formula, space group, method, result
triclinic Na8Mn4O11, P1, r²SCAN+U shifted to the HSE06 gap, direct absorption edge (α = 1 μm⁻¹) 3.16 eV; theoretical absorption edge offset above Eg 0.13 eV; direct absorption edge (α = 10 μm⁻¹) 3.92 eV; absorption coefficient at 589 nm from direct transitions 0.00 per μm; limiting efficiency of a 0.5-micrometre-thick solar cell based on the direct absorption spectrum 2.6 %
C36H16N4O2, P-1, r²SCAN+rVV10, electron effective mass mn* (density of states) 3.6 m_0; conduction-band effective DOS at 300 K 1.7e+20 cm^-3; energy difference between the first and second conduction bands 1.15 eV; effective mass of holes 2.4 m_0; hole DOS mass mdh 4.6 m_0; valence-band effective DOS at 300 K 2.4e+20 cm^-3
orthorhombic La4ZnSn3, Pmm2, r²SCAN, largest sphere-integrated spin magnetic moment 0.28 μB
Ca3CuZn, C2/m, r²SCAN, unscreened Drude ħω_p 3.78 eV; lowest unscreened intraband plasma energy over electric-field directions 2.82 eV; energy of the lowest plasmon mode 10.17 eV; −Re(ε)/Im(ε) at a wavelength of 633 nm 1.9; solar absorptance of an opaque sample 26 %; daylight transmission at 10 nm thickness 55 %